PBEsol predicts that the (110) surface of Ta4MoCr intermetallic (P4/mmm, tetragonal) (4.5 Å thick) has a workfunction of 4.61 eV.
MS-B86bl predicts that the O_B defect in TbRu3B2 (terbium ruthenium boride) (P6/mmm, hexagonal) (16.7% O substitution) has a mean density of states in a window of roughly ±0.4 eV centred on EF of 0.786 states/eV per atom, a spin polarisation near the Fermi level of -24.85 %, a total spin moment ms of the cell of 17.83 μ_B and a largest single-site spin moment (m_max) of 5.843 μ_B.
WC gives Sc substituting for Ti in Ti3Sn (Pm-3m) (16.7% Sc) a mean density of states in a window of roughly ±0.4 eV centred on EF of 1.507 states/eV per atom.
r2SCAN predicts that the Al_Co defect in Fe2CoNi9 intermetallic (P4/mmm, tetragonal) (sublattice concentration 1/4) has an a of 3.515 Å, a length of lattice vector c of 10.49 Å, an average of the 12 shortest interatomic distances from the doping site of 2.496 Å and a ΔV/V (per-atom volumes) of 0.323 %.
PET-OMat-S (machine-learned potential) gives the (110) surface of Ti2RuAu (P4/mmm) (4.3 Å film) an E_surf of 1.58 J/m².
HLE16 predicts that TeP2O6Cl2 (P-3) has a mean high-frequency relative permittivity of 2.668, a long-wavelength index of refraction (isotropic average) of 1.633 and a birefringence Δn (ne − no) of -0.045.
PBEsol gives Fe3N2 (iron nitride) (Pnma, orthorhombic) a total magnetic moment per atom of 0.99 μ_B/atom.
CAM-B3LYP gives the V_Y^0 defect (site 4 of 4) in YAM (YAM) (60-atom simulation cell) a calculated energy of the lowest unoccupied state relative to the highest occupied state of 4.950 eV, a total spin moment ms of the cell of 3 μ_B and a largest single-site spin moment (m_max) of 0.872 μ_B.
HSE06 gives the (111) surface of Sc6Sn2O (scandium tin oxide) (Fm-3m, cubic) (20.5 Å thick) a mean density of states in a window of roughly ±0.2 eV centred on EF of 0.950 states/eV per atom.
PBEsol predicts that the (11-20) surface of FrLuS2 (francium lutetium sulfide) (R-3m, rhombohedral) (4.0 Å thick) has an E_surf of 0.36 J/m².
HSE06 gives the Re_Fe defect in DyFe4Cu3O12 (dysprosium iron copper oxide) (Im-3, cubic) (sublattice concentration 1/8) a spin polarisation near the Fermi level of -99.79 % and a largest single-site spin moment (m_max) of 4.950 μ_B.
PET-OMat-S (machine-learned potential) gives Na4La2TcReN8 (C2) (remark: doubtful: the cell and its end members may not have kept one structure) an alloy formation enthalpy from the I-4 parent compounds Na2LaReN4 and Na2LaTcN4 of 0.095 meV per atom.
HSE06 predicts that the Cl_As defect in chalcopyrite magnesium germanium arsenide (sublattice concentration 1/16) has a calculated widest band gap in the vicinity of the Fermi level of 0.540 eV, a calculated energy of the lowest unoccupied state relative to the highest occupied state of 0.540 eV, a total spin moment ms of the cell of 2 μ_B and a largest single-site spin moment (m_max) of 0.264 μ_B.
r2SCAN predicts that the (010) surface of Rb2TiF5 (rubidium titanium fluoride) (Immm, orthorhombic) (6.3 Å thick) has an electron affinity (EA) of 1.84 eV.
r²SCAN+D3(BJ) gives the Bi_Se defect in Zr3Se2Te4 (P-3m1, trigonal) (sublattice concentration 1/8) a ΔE_sub of 2.63 eV.
HSE06 predicts that the (010) surface of Pd6Cu5Ge (palladium copper germanide) (Cmmm, orthorhombic) (6.3 Å thick) (remark: doubtful: it includes the strain energy of another functional's geometry) has an E_surf of 1.39 J/m².
HSE06 predicts that the (100) surface of BaAu intermetallic (Pnma, orthorhombic) (4.1 Å thick) has a workfunction of 2.05 eV.
PET-MAD-S 1.6 (machine-learned potential) gives CaLa2Ru intermetallic (C2/m, monoclinic) a Hill shear modulus of 12.65 GPa, an E_VRH of 32.79 GPa, a νH of 0.296, a polycrystalline longitudinal sound velocity of 2.814 km s⁻¹, a polycrystalline shear wave velocity of 1.514 km s⁻¹ and an elastic Debye temperature θD of 159.3 K.
PBEsol gives the (101) surface of BaTb2PdO5 (barium terbium palladium oxide) (P4/mbm, tetragonal) (4.3 Å thick) a largest single-site spin moment (m_max) of 6.009 μ_B.
PBEsol predicts that Ru4Pd2Ni2Si5Ge3 (Cm, monoclinic) has a cell volume per atom of 13.7 Å^3/atom.
vdW-DF2 gives the Sn_In defect in InAl5Sb6 (indium aluminum antimonide) (P3m1, trigonal) (sublattice concentration 1/4) a calculated widest band gap in the vicinity of the Fermi level of 0.336 eV and a calculated energy of the lowest unoccupied state relative to the highest occupied state of 0.000 eV.
r2SCAN predicts that the (100) surface of Ag5Cu3 intermetallic (I4mm, tetragonal) (7.9 Å thick) has an average nearest-neighbour interatomic distance of 2.588 Å, a geometric slab thickness excluding atomic radii of 6.221 Å and a min. internuclear distance of 2.422 Å.
PBEsol gives the V_Ba^0 defect (3-fold site) in Ba2GeNAs (P21/m, monoclinic) (pure-element reservoirs, 40-atom supercell) a defect formation energy of 3.57 eV.
SCAN gives Ga4PAs2Sb (I-4, tetragonal) an electron effective mass m* of 0.04 mₑ.